We ran PBEsol on Si: silicon with 1 B and 1 C added, in charge state +1, structure 39c001 and found that its ΔE vs. initial structure is -0.40 eV.